First-principles data

DFT (LDA) gives BaCdAsF [P4/nmm, no. 129] a calculated largest eigenvalue gap in the neighborhood of the Fermi level of 0.826 eV and a calculated highest occupied to lowest unoccupied eigenvalue gap of 0.826 eV.